When Mg on Si's site in alpha-quartz SiO2 (space group P3221) (charge -1, spin 1/2, about C1 symmetry, nucleus: O with 2 Si at 1.61 to 1.62 Å, 2.58 Å from the atom with the most spin) is calculated with HSE06 (remark: HSE06, which gave the structure, may spread the hole too far), the net p spin on the atom (in its PAW sphere) is 0.046 electrons.